Computed values

| Compound | Space group | Method | net magnetic moment μ [μB/atom] |
|---|---|---|---|
| tetragonal TiAgCo2 | P4/mmm | PBEsol | 0.2 |